Computed values

Compound	Space group	Case	Functional	Electronic density of states near the Fermi level (within about 0.4 eV) [states/eV per atom]
tetragonal Mg3Pt12Ge (magnesium platinum germanide)	#123	neutral carbon at an interstitial site, 32-site supercell	r2SCAN	0.542